{"compound": "SrMnCoP2", "space_group": "I-4m2", "method": "r2SCAN meta-GGA", "d ln M/d ln V": 1.45, "bulk modulus of elasticity [GPa]": 63.7}
{"compound": "Mn2Co2NiRhAl2", "space_group": "P-4m2", "method": "r2SCAN meta-GGA", "d ln M/d ln V": 0.52, "bulk modulus of elasticity [GPa]": 180}
{"compound": "Ti2PtCu", "space_group": "P21/m", "method": "r2SCAN meta-GGA", "d ln M/d ln V": 1.77, "bulk modulus of elasticity [GPa]": 161}
{"compound": "Ti5Co", "space_group": "P6_3/mmc", "method": "r2SCAN meta-GGA", "d ln M/d ln V": 15.0, "bulk modulus of elasticity [GPa]": 123}